Compound, Case, Method, Remark, Result
reaction Rh(EtCp)(CO)2* → Rh(cyclo[C(CHCH3)CHCHCHCH])(CO)2* + H* on Rh(111) precovered with 7.6 CO per nm², 1.57 nm² of surface per periodic cell, r2SCAN+rVV10//rev-vdW-DF2, the same calculation in rev-vdW-DF2 missed its lab check on clean surfaces' barriers; any barrier to entering the layer is left out; the slab's lower magnetic state isn't used, energy of the activated complex relative to the reactant in the gas phase -3.00 eV
"transfer of one oxygen atom from HCOOH* to the surface, leaving CHOH*, on Ir(211) initially covered with 1.6 Cp rings/nm²", 1.82 nm² of surface per periodic cell, RPBE//rev-vdW-DF2, any barrier to entering the layer is left out, energy of the activated complex relative to the reactant in the gas phase 0.34 eV
dissociation of adsorbed Si₃H₈ into adsorbed SiH₃SiH₂ and SiH₃ on the Si-terminated (112) surface of tetragonal MoSi₂ carrying 6.5 Br atoms per nm², 1.24 nm² of surface per periodic cell, r2SCAN+rVV10//rev-vdW-DF2, "the same calculation in rev-vdW-DF2 missed its lab check on clean surfaces' barriers; the layer has a lower arrangement that the search missed; the barrier may be too high, as the path starts above the reactants' lowest state; the surface itself rearranges; the layer rearranges into a higher form than its reference, and a lower one may exist", "energy of the activated complex relative to the reactant in the gas phase 1.36 eV; coverage-induced shift of the transition-state energy from its clean-surface value, both relative to the gas phase 1.39 eV"
CH₃CH₂I* dissociation to C₂H₅* + I* on F/Mo(110) with 10.7 F atoms/nm², 1.12 nm² of surface per periodic cell, optB88-vdW//rev-vdW-DF2, "the same calculation in rev-vdW-DF2 missed its lab check on clean surfaces' barriers; the layer has a lower arrangement that the search missed; the layer rearranges into a higher form than its reference, and a lower one may exist; any barrier to entering the layer is left out; further bonds break past the saddle", energy of the activated complex relative to the reactant in the gas phase -0.82 eV
surface reaction CH₃CH₂I_ads → C₂H₅_ads + I_ads on Ru(0001) with 5.9 × 10¹⁴ cm⁻² of preadsorbed CH₃, 1.02 nm² of surface per periodic cell, r2SCAN+rVV10//rev-vdW-DF2, the same calculation in rev-vdW-DF2 missed its lab check on clean surfaces' barriers; any barrier to entering the layer is left out, energy of the activated complex relative to the reactant in the gas phase -0.86 eV
reaction Ti(CH₃)Cl₃* → TiCl₃* + CH₃* on Al-terminated Al₃Ti(110) precovered with 7.1 CH₃ per nm², 1.4 nm² of surface per periodic cell, rev-vdW-DF2, this method missed its lab check on clean surfaces' barriers; the layer has a lower arrangement that the search missed; the saddle has no imaginary mode on a rigid slab; the program warned about an electronic state; the search may have missed a lower arrangement of the layer; the layer is metastable; a lower path may have been missed, energy of the activated complex relative to the reactant in the gas phase 1.01 eV
the reaction RhCl3* → RhCl2* + Cl* on Si-terminated MnP-type RhSi(011) (axes b < a < c) precovered with 7.6 Cl per nm², 1.58 nm² cell, optB88-vdW//rev-vdW-DF2, "the same calculation in rev-vdW-DF2 missed its lab check on clean surfaces' barriers; the layer rearranges into a higher form than its reference, and a lower one may exist; any barrier to entering the layer is left out", energy of the activated complex relative to the reactant in the gas phase -2.37 eV
the reaction Ru(EtCp)2* → Ru(cyclo[C(CHCH3)CHCHCHCH])(EtCp)* + H* on Al-terminated RuAl(100) precovered with 2.5 CH3 per nm², 1.61 nm² cell, rev-vdW-DF2, this method missed its lab check on clean surfaces' barriers; any barrier to entering the layer is left out, energy of the activated complex relative to the reactant in the gas phase 0.24 eV
dissociation of adsorbed Si₃H₈ into SiH₃SiH₂SiH₂* and H* on Ni-terminated δ-Ni₂Si(100) (lattice parameters b < a < c) bearing 5.7 Cl atoms per nm², 1.05 nm² of surface per periodic cell, r2SCAN+rVV10//rev-vdW-DF2, the same calculation in rev-vdW-DF2 missed its lab check on clean surfaces' barriers, "energy of the activated complex relative to the reactant in the gas phase -1.84 eV; coverage-induced shift of the transition-state energy from its clean-surface value, both relative to the gas phase 2.09 eV"
Al(N(CH₃)₂)2(EtCp)* → Al(N(CH₃)₂)2* + EtCp* on the Al-terminated (10-11) surface of Ni₂Al₃, -, r2SCAN+rVV10//rev-vdW-DF2, the same calculation in rev-vdW-DF2 missed its lab check, energy of the activated complex relative to the reactant in the gas phase -3.13 eV
Cl loss from MoOCl₄* to give MoOCl₃* and Cl* on the Si-terminated (110) facet of Mo₃Si already carrying 5.2 I adatoms per nm², 1.35 nm² of surface per periodic cell, optB88-vdW//rev-vdW-DF2, "the same calculation in rev-vdW-DF2 missed its lab check on clean surfaces' barriers; any barrier to entering the layer is left out; only an estimate, as no saddle converged", energy of the activated complex relative to the reactant in the gas phase -1.94 eV
reaction SiCl₄* → SiCl₃* + Cl* on Ru/Si-terminated CsCl-type RuSi(110) precovered with 12.3 F per nm², 0.97 nm² of surface per periodic cell, rev-vdW-DF2, "this method missed its lab check on clean surfaces' barriers; the layer has a lower arrangement that the search missed; the surface itself rearranges; counts from the reactant's rearranged layer; the top may be too high, as its layer is in a higher form than the reactant's; may include a further rebuilding of the surface; only an estimate, as no saddle converged; DFT didn't follow the whole path", energy of the activated complex relative to the reactant in the gas phase 2.97 eV
Cl–H bond cleavage in HCl* on Si-terminated CoSi₂(111) precovered to 5.4 N per nm², 1.12 nm² of surface per periodic cell, RPBE//rev-vdW-DF2, the surface itself rearranges; counts from the reactant's rearranged layer; may include a further rebuilding of the surface; the layer is metastable, "energy of the activated complex relative to the reactant in the gas phase 0.35 eV; coverage-induced shift of the transition-state energy from its clean-surface value, both relative to the gas phase -0.01 eV"
reaction SiH3CH3* → CH3* + SiH3* on Si-terminated NbSi2(10-12) precovered with 7.8 CH3 per nm², 1.53 nm² of surface per periodic cell, rev-vdW-DF2, "this method missed its lab check on clean surfaces' barriers; the barrier may be far too high, as the path may not begin at the reactant's lowest pose; the surface itself rearranges; the layer rearranges into a higher form than its reference, and a lower one may exist; may include a further rebuilding of the surface; only an estimate, as no saddle converged", energy of the activated complex relative to the reactant in the gas phase 1.20 eV
the reaction SiCl4* → SiCl3* + Cl* on Si-terminated NiSi2(111) precovered with 5.2 CH2CHCH2 per nm², 1.15 nm² cell, RPBE//rev-vdW-DF2, "the layer has a lower arrangement that the search missed; the surface itself rearranges; the search may have missed a lower arrangement of the layer; the barrier may be too low, as DFT didn't follow the whole path", energy of the activated complex relative to the reactant in the gas phase 3.42 eV
reaction Ti(N(CH3)2)2Cl2* → Ti(CH3NCH2)(N(CH3)2)Cl2* + H* on Al-terminated γ-TiAl(110) precovered with 7.3 Cl per nm², 1.37 nm² of surface per periodic cell, optB88-vdW//rev-vdW-DF2, "the same calculation in rev-vdW-DF2 missed its lab check on clean surfaces' barriers; the layer has a lower arrangement that the search missed; the barrier may be too high, as the path starts above the reactants' lowest state; the surface itself rearranges; counts from the reactant's rearranged layer; the top may be too high, as its layer is in a higher form than the reactant's; the search may have missed a lower arrangement of the layer; may include a further rebuilding of the surface; the layer is metastable; the barrier may be too low, as DFT didn't follow the whole path; any barrier to entering the layer is left out", energy of the activated complex relative to the reactant in the gas phase 0.01 eV
the reaction MeCpH* → (MeCp)* + H* on Si-terminated HfSi(210) (axes b < c < a), MeCpH: 1-methylcyclopentadiene, RPBE//rev-vdW-DF2, the saddle is mainly another motion than the bond's breaking, energy of the activated complex relative to the reactant in the gas phase 0.52 eV
reaction NiCp(NO)* → Ni(Cp)* + NO* on Al/Ni-terminated NiAl(110) precovered with 4.3 C2H5 per nm², 0.94 nm² of surface per periodic cell, rev-vdW-DF2, "this method missed its lab check on clean surfaces' barriers; the barrier may be too high, as the path starts above the reactants' lowest state; the layer rearranges into a higher form than its reference, and a lower one may exist", "energy of the activated complex relative to the reactant in the gas phase -0.87 eV; coverage-induced shift of the transition-state energy from its clean-surface value, both relative to the gas phase 0.64 eV"
"transfer of one chlorine atom from Si₂Cl₆* to the surface, leaving SiCl₂SiCl₃*, on CoSi(100) (Co/Si-terminated, 3.4 preadsorbed CO/nm²)", 1.17 nm² of surface per periodic cell, rev-vdW-DF2, this method missed its lab check on clean surfaces' barriers; any barrier to entering the layer is left out, energy of the activated complex relative to the reactant in the gas phase -1.03 eV
"IrF₆* → IrF₅* + F* step on IrSi(011) with Si termination, axes b < a < c, and 7.6 I per nm² preadsorbed", 1.57 nm² of surface per periodic cell, optB88-vdW//rev-vdW-DF2, "the same calculation in rev-vdW-DF2 missed its lab check on clean surfaces' barriers; the layer rearranges into a higher form than its reference, and a lower one may exist; any barrier to entering the layer is left out", energy of the activated complex relative to the reactant in the gas phase -2.25 eV
the reaction CH3CH2CH3* → CH3CHCH3* + H* on Si/Ti-terminated Ti5Si3(0001), -, RPBE//rev-vdW-DF2, the program warned about an electronic state, energy of the activated complex relative to the reactant in the gas phase 1.02 eV
reaction Ti(CH3)2Cp2* → Ti(CH3)2(Cp)* + (Cp)* on Si-terminated C54-TiSi2(111) precovered with 5.5 I per nm², 1.82 nm² of surface per periodic cell, optB88-vdW//rev-vdW-DF2, the same calculation in rev-vdW-DF2 missed its lab check on clean surfaces' barriers; DFT didn't follow the whole path, energy of the activated complex relative to the reactant in the gas phase 0.65 eV
the reaction Al(N(CH3)2)2(Cp)* → Al(N(CH3)2)(Cp)* + N(CH3)2* on Al/Cu-terminated θ-CuAl2(101), -, optB88-vdW//rev-vdW-DF2, the same calculation in rev-vdW-DF2 missed its lab check, energy of the activated complex relative to the reactant in the gas phase -2.05 eV
the reaction Al(CH3)2Cl* → Al(CH3)Cl* + CH3* on Al/Sc-terminated Al3Sc(111) precovered with 16.4 Al per nm², 1.16 nm² cell, rev-vdW-DF2, this method missed its lab check on clean surfaces' barriers; the saddle has no imaginary mode on a rigid slab; the surface itself rearranges, energy of the activated complex relative to the reactant in the gas phase -1.22 eV